Computed values

Sr₂TeSeV₄O₁₆ (C2/m, no. 12) by DFT-HSE06 (remark: doubtful: it includes the strain energy of another functional's geometry) → enthalpy of mixing ΔH_mix from the C2/m end members SrTeV₂O₈ and SrSeV₂O₈ 2.878 meV atom⁻¹